Computed values

formula; space group; case; theory; result
AgRh(SO4)2; C2/m; -; r²SCAN shifted to the HSE06 gap; "direct absorption onset at α = 1 μm⁻¹ 3.14 eV; calculated onset energy in excess of the band gap Eg 0.05 eV; direct absorption onset at α = 10 μm⁻¹ 3.65 eV; α_dir(589 nm) 0.00 per μm; ideal solar cell efficiency for a 0.5 μm thick absorber with direct absorption only 3.1 %"
C18H18N2O; P21; -; r²SCAN+rVV10; calculated electronic band gap 3.10 eV
calcium silicide (CaSi); P212121; -; r2SCAN; "density of states effective mass for electrons 1.5 m_e; effective density of states at the conduction band edge at room temperature 4.5e+19 per cm³; energy separation between the two lowest conduction bands 0.00 eV; hole eff. mass 0.88 m_e; hole density-of-states effective mass 2.1 m_e; effective density of states in the valence band at room temperature 7.7e+19 per cm³"
BaAl2SnS6; C2/c; 119Sn Mössbauer spectrum; r²SCAN+rVV10; "Sn IS vs. CaSnO3 or SnO2 1.25 mm/s; ΔEQ(Sn) -0.40 mm/s; electric field gradient Vzz at Sn 4.46 ×10²¹ V/m²; quadrupole asymmetry parameter for tin 0.73"
nickel gallium phosphide (Ni4GaP); Pmc21; -; r2SCAN; "electric field gradient Vzz at Ga -2.79 ×10²¹ V/m²; quadrupole asymmetry parameter for gallium 0.44; magnitude of the Ga quadrupole coupling constant 11.5 MHz; maximum gallium nuclear quadrupole resonance (NQR) frequency 5.96 MHz; electric field gradient Vzz at P -2.23 ×10²¹ V/m²; quadrupole asymmetry parameter for phosphorus 0.94"
cesium calcium manganese iodide (Cs2CaMnI6); P-3m1; -; r²SCAN+U+rVV10; "energy above the convex hull 13 meV per atom; calculated density 4.42 g/cc; heat of formation with spin-orbit effects included -1.529 eV atom⁻¹"
intermetallic Mg2NiRh; Fm-3m; -; r2SCAN; "unscreened free-electron (Drude) plasma energy 5.57 eV; lowest plasmon frequency 15.09 eV; −ε1/ε2 at 633 nm 0.54; solar absorptance of an opaque sample 36 %; fraction of daylight transmitted by a 10-nm-thick film 29 %; interband ε2 averaged over 800–2500 nm 27"
intermetallic MgPt2Ag; P4/mmm; -; r2SCAN; "imaginary dielectric function ε2 (interband only) at 0.5 eV 32; imaginary dielectric function ε2 (interband only) at 0.75 eV 33; imaginary dielectric function ε2 (interband only) at 1 eV 27; imaginary dielectric function ε2 (interband only) at 1.25 eV 23; imaginary dielectric function ε2 (interband only) at 1.5 eV 16; imaginary dielectric function ε2 (interband only) at 2 eV 15"
C15H14N2O2; P-1; -; r²SCAN+rVV10; "electron mass in a direction 6° away from the perpendicular to the b–c plane 2.4 m_e; electron m* at 20° relative to the a–b plane normal 4.0 m_e; electron effective mass me* (21° off the b-axis) 16 m_e"
Mg5In4Bi; P4/mmm; -; r2SCAN; "electric field gradient Vzz at Bi 19.3 ×10²¹ V/m²; quadrupole asymmetry parameter for bismuth 0.00; magnitude of the Bi quadrupole coupling constant 197 MHz; maximum bismuth nuclear quadrupole resonance (NQR) frequency 32.8 MHz"
intermetallic Au2ZnGa2; P63/mmc; -; r2SCAN; "per-atom electron population of the occupied Au(5d) states 9.6; barycentre of the filled part of the Au 5d band referenced to the Fermi energy -5.25 eV; per-atom electron population of the occupied Zn(3d) states 10; barycentre of the filled part of the Zn 3d band referenced to the Fermi energy -7.34 eV; per-atom electron population of the occupied Ga(4s) states 1.3; barycentre of the filled part of the Ga 4s band referenced to the Fermi energy -6.22 eV"
vanadium telluride (V2Te3); C2/m; -; r²SCAN+rVV10; maximum local spin magnetic moment μ_spin within a sphere 2.19 μB